{"compound": "a-InGaZnO (In:Ga:Zn = 1:1:2)", "system": "Zn atom (bonded to 4 O at 1.92 to 2.10 Å), undefected host, quenched structure no. 5", "method": "HSE06 on r2SCAN geometries", "remark": "such values missed their lab check; a learned potential made the glass", "C_Q (e²qQ/h) of ⁶⁷Zn [MHz]": 24.0}
{"compound": "amorphous ternary oxide containing gallium and zinc in a mole ratio of 5 to 1", "system": "Zn atom (bonded to 4 O; 3.78 Å from the defect) at interstitial H (charge -1; as H on metal; nearest metals Ga at 1.7 Å, Ga at 2.0 Å, Ga at 2.5 Å, Zn at 2.9 Å and Ga at 3.1 Å)", "method": "HSE06 on r2SCAN geometries", "remark": "such values missed their lab check; a learned potential made the glass; usually not the lowest form at this charge", "C_Q (e²qQ/h) of ⁶⁷Zn [MHz]": 38.7}